Simulation summary

Q: What does r2SCAN+rVV10 give for a surface W atom (bonded to H and 10 W, and to N of the adsorbate; 0.1 Å above the adsorbate-free surface's top heavy atom) beside reacted NH2 (split into NH (on W) and H (on W)) on adsorbate-free W (110) facet (coverage 0.88 per nm²) (remark: other products may be lower)?
A: The bond length W-H is 1.91 Å, the shortest bond length W-W is 2.72 Å, the longest bond length W-W is 3.18 Å and the bond length W-N (to the adsorbate) is 2.13 Å.